According to harmonic transition-state theory on RPBE//rev-vdW-DF2, the reaction Ni(acac)* → Ni* + acac* on Al/Ni-terminated NiAl(110) precovered with 12.8 Al per nm² (0.94 nm² cell, acac: acetylacetonate) (remark: the surface itself rearranges) has a lg(k_rev/s⁻¹) at 300 °C, site-normalised, unit coverages of 5.2.